Within r2SCAN, CaAu$_{11}$Ga in C2/m is found to have a mean atoms-in-molecules (AIM) basin volume for Ca of 14.3 Å³, a mean atoms-in-molecules (AIM) basin volume for Au of 19.9 Å³ and a mean atoms-in-molecules (AIM) basin volume for Ga of 12.2 Å³.

SrLa$_{3}$As$_{4}$ in P2/c was studied in r2SCAN+rVV10, where its mean atoms-in-molecules (AIM) basin volume for Sr equals 19.7 Å³, its mean atoms-in-molecules (AIM) basin volume for La equals 23.2 Å³ and its mean atoms-in-molecules (AIM) basin volume for As equals 37.4 Å³.

Within r2SCAN, HfAg$_{5}$ in C2/m is found to have a mean atoms-in-molecules (AIM) basin volume for Hf of 14.6 Å³ and a mean atoms-in-molecules (AIM) basin volume for Ag of 18.6 Å³.

CuRhSe2 in P21/m was studied in r2SCAN, where its mean atoms-in-molecules (AIM) basin volume for Cu equals 19.9 Å³, its mean atoms-in-molecules (AIM) basin volume for Rh equals 15.6 Å³ and its mean atoms-in-molecules (AIM) basin volume for Se equals 23.8 Å³.

Y3MgAg2 in P4/mmm was studied in r2SCAN, where its mean atoms-in-molecules (AIM) basin volume for Y equals 19.3 Å³, its mean atoms-in-molecules (AIM) basin volume for Mg equals 28.5 Å³ and its mean atoms-in-molecules (AIM) basin volume for Ag equals 32.3 Å³.

SrPtGe in P2$_{1}$3 was studied in r2SCAN, where its mean atoms-in-molecules (AIM) basin volume for Sr equals 20.1 Å³, its mean atoms-in-molecules (AIM) basin volume for Pt equals 30.7 Å³ and its mean atoms-in-molecules (AIM) basin volume for Ge equals 22.0 Å³.

Within r2SCAN+rVV10, Rb$_{2}$CaCd$_{2}$Te$_{4}$ in C2/m is found to have a mean atoms-in-molecules (AIM) basin volume for Rb of 30.1 Å³, a mean atoms-in-molecules (AIM) basin volume for Ca of 15.0 Å³, a mean atoms-in-molecules (AIM) basin volume for Cd of 22.8 Å³ and a mean atoms-in-molecules (AIM) basin volume for Te of 49.6 Å³.

Within r2SCAN, Nb$_{2}$Cr$_{3}$Ru in P6$_{3}$/mmc is found to have a mean atoms-in-molecules (AIM) basin volume for Nb of 15.1 Å³, a mean atoms-in-molecules (AIM) basin volume for Cr of 12.6 Å³ and a mean atoms-in-molecules (AIM) basin volume for Ru of 19.1 Å³.

Within r2SCAN+rVV10, SrPbCl$_{4}$ in I4$_{1}$/amd is found to have a mean atoms-in-molecules (AIM) basin volume for Sr of 18.6 Å³, a mean atoms-in-molecules (AIM) basin volume for Pb of 23.4 Å³ and a mean atoms-in-molecules (AIM) basin volume for Cl of 30.5 Å³.

Rb2TlVI6 in R-3 was studied in r2SCAN+U+rVV10, where its mean atoms-in-molecules (AIM) basin volume for Rb equals 32.2 Å³, its mean atoms-in-molecules (AIM) basin volume for Tl equals 32.0 Å³, its mean atoms-in-molecules (AIM) basin volume for V equals 11.7 Å³ and its mean atoms-in-molecules (AIM) basin volume for I equals 51.6 Å³.

C$_{8}$H$_{8}$N$_{8}$S$_{2}$Zn in P-1 was studied in r2SCAN+rVV10, where its mean atoms-in-molecules (AIM) basin volume for Zn equals 11.5 Å³, its mean atoms-in-molecules (AIM) basin volume for C equals 9.1 Å³, its mean atoms-in-molecules (AIM) basin volume for N equals 15.2 Å³, its mean atoms-in-molecules (AIM) basin volume for H equals 5.7 Å³ and its mean atoms-in-molecules (AIM) basin volume for S equals 30.8 Å³.

Within r2SCAN, Ca$_{2}$BN$_{2}$H in Pnma is found to have a mean atoms-in-molecules (AIM) basin volume for Ca of 12.9 Å³, a mean atoms-in-molecules (AIM) basin volume for B of 3.5 Å³, a mean atoms-in-molecules (AIM) basin volume for N of 20.3 Å³ and a mean atoms-in-molecules (AIM) basin volume for H of 13.3 Å³.

Within r2SCAN, VNi$_{2}$Pt in I4/mmm is found to have a mean atoms-in-molecules (AIM) basin volume for V of 9.1 Å³, a mean atoms-in-molecules (AIM) basin volume for Ni of 11.2 Å³ and a mean atoms-in-molecules (AIM) basin volume for Pt of 17.6 Å³.

CsTlGeF6 in P312 was studied in r2SCAN, where its mean atoms-in-molecules (AIM) basin volume for Cs equals 39.2 Å³, its mean atoms-in-molecules (AIM) basin volume for Tl equals 32.4 Å³, its mean atoms-in-molecules (AIM) basin volume for Ge equals 5.5 Å³ and its mean atoms-in-molecules (AIM) basin volume for F equals 16.8 Å³.

Ca$_{3}$Si$_{4}$P$_{6}$ in P2$_{1}$/m was studied in r2SCAN, where its mean atoms-in-molecules (AIM) basin volume for Ca equals 14.5 Å³, its mean atoms-in-molecules (AIM) basin volume for Si equals 11.2 Å³ and its mean atoms-in-molecules (AIM) basin volume for P equals 30.9 Å³.

Nb$_{5}$VMo$_{6}$ in Immm was studied in r2SCAN, where its mean atoms-in-molecules (AIM) basin volume for Nb equals 14.9 Å³, its mean atoms-in-molecules (AIM) basin volume for V equals 11.5 Å³ and its mean atoms-in-molecules (AIM) basin volume for Mo equals 18.2 Å³.

C$_{20}$H$_{22}$F$_{4}$O$_{6}$S$_{2}$ in C2 was studied in r2SCAN+rVV10, where its mean atoms-in-molecules (AIM) basin volume for C equals 9.7 Å³, its mean atoms-in-molecules (AIM) basin volume for H equals 6.3 Å³, its mean atoms-in-molecules (AIM) basin volume for O equals 16.6 Å³, its mean atoms-in-molecules (AIM) basin volume for S equals 5.6 Å³ and its mean atoms-in-molecules (AIM) basin volume for F equals 15.3 Å³.

TaRuRhPd in Pmmm was studied in r2SCAN, where its mean atoms-in-molecules (AIM) basin volume for Ta equals 12.4 Å³, its mean atoms-in-molecules (AIM) basin volume for Ru equals 15.5 Å³, its mean atoms-in-molecules (AIM) basin volume for Rh equals 15.5 Å³ and its mean atoms-in-molecules (AIM) basin volume for Pd equals 15.2 Å³.

Within r2SCAN+rVV10, CsHS$_{6}$ in P-1 is found to have a mean atoms-in-molecules (AIM) basin volume for Cs of 37.0 Å³, a mean atoms-in-molecules (AIM) basin volume for H of 4.0 Å³ and a mean atoms-in-molecules (AIM) basin volume for S of 25.7 Å³.

Within r2SCAN+U, Na$_{3}$NiOs$_{2}$O$_{9}$ in P-3m1 is found to have a mean atoms-in-molecules (AIM) basin volume for Na of 8.5 Å³, a mean atoms-in-molecules (AIM) basin volume for Ni of 8.1 Å³, a mean atoms-in-molecules (AIM) basin volume for Os of 9.5 Å³ and a mean atoms-in-molecules (AIM) basin volume for O of 13.0 Å³.

Within r2SCAN+U, Cs$_{2}$Mg$_{3}$NpF$_{12}$ in R-3m is found to have a mean atoms-in-molecules (AIM) basin volume for Cs of 37.0 Å³, a mean atoms-in-molecules (AIM) basin volume for Mg of 4.4 Å³, a mean atoms-in-molecules (AIM) basin volume for Np of 16.6 Å³ and a mean atoms-in-molecules (AIM) basin volume for F of 15.8 Å³.

Within r2SCAN, BaCaGa in P4/nmm is found to have a mean atoms-in-molecules (AIM) basin volume for Ba of 36.2 Å³, a mean atoms-in-molecules (AIM) basin volume for Ca of 17.9 Å³ and a mean atoms-in-molecules (AIM) basin volume for Ga of 55.9 Å³.

Pb$_{3}$As$_{2}$Te$_{2}$S$_{4}$ in R-3m was studied in r2SCAN+rVV10, where its mean atoms-in-molecules (AIM) basin volume for Pb equals 23.6 Å³, its mean atoms-in-molecules (AIM) basin volume for As equals 19.5 Å³, its mean atoms-in-molecules (AIM) basin volume for Te equals 36.0 Å³ and its mean atoms-in-molecules (AIM) basin volume for S equals 25.8 Å³.

Within r2SCAN, Mg$_{3}$Sn$_{5}$ in P4/mmm is found to have a mean atoms-in-molecules (AIM) basin volume for Mg of 7.9 Å³ and a mean atoms-in-molecules (AIM) basin volume for Sn of 34.4 Å³.

NbMnSn$_{4}$ in P6$_{2}$22 was studied in r2SCAN, where its mean atoms-in-molecules (AIM) basin volume for Nb equals 16.7 Å³, its mean atoms-in-molecules (AIM) basin volume for Mn equals 14.4 Å³ and its mean atoms-in-molecules (AIM) basin volume for Sn equals 25.2 Å³.

Within r2SCAN, YSc$_{2}$ in Cm is found to have a mean atoms-in-molecules (AIM) basin volume for Y of 28.5 Å³ and a mean atoms-in-molecules (AIM) basin volume for Sc of 26.3 Å³.

Within r2SCAN, ScRhAuZn in F-43m is found to have a mean atoms-in-molecules (AIM) basin volume for Sc of 9.7 Å³, a mean atoms-in-molecules (AIM) basin volume for Rh of 19.9 Å³, a mean atoms-in-molecules (AIM) basin volume for Au of 21.9 Å³ and a mean atoms-in-molecules (AIM) basin volume for Zn of 12.5 Å³.

Within r2SCAN, LaCo$_{12}$B$_{6}$ in R-3m is found to have a mean atoms-in-molecules (AIM) basin volume for La of 19.1 Å³, a mean atoms-in-molecules (AIM) basin volume for Co of 10.3 Å³ and a mean atoms-in-molecules (AIM) basin volume for B of 7.9 Å³.

Within r2SCAN, Cr$_{2}$AgAu$_{9}$ in P4/mmm is found to have a mean atoms-in-molecules (AIM) basin volume for Cr of 11.4 Å³, a mean atoms-in-molecules (AIM) basin volume for Ag of 15.3 Å³ and a mean atoms-in-molecules (AIM) basin volume for Au of 18.7 Å³.

Within r2SCAN, NbVW6 in Cmmm is found to have a mean atoms-in-molecules (AIM) basin volume for Nb of 13.4 Å³, a mean atoms-in-molecules (AIM) basin volume for V of 10.3 Å³ and a mean atoms-in-molecules (AIM) basin volume for W of 17.1 Å³.

Mg$_{2}$Ga$_{3}$Al$_{3}$ in Pmmm was studied in r2SCAN, where its mean atoms-in-molecules (AIM) basin volume for Mg equals 6.0 Å³, its mean atoms-in-molecules (AIM) basin volume for Ga equals 23.5 Å³ and its mean atoms-in-molecules (AIM) basin volume for Al equals 18.8 Å³.

Within r2SCAN, Y4W2Ge3C3 in C2/c is found to have a mean atoms-in-molecules (AIM) basin volume for Y of 14.6 Å³, a mean atoms-in-molecules (AIM) basin volume for W of 15.9 Å³, a mean atoms-in-molecules (AIM) basin volume for Ge of 24.1 Å³ and a mean atoms-in-molecules (AIM) basin volume for C of 14.2 Å³.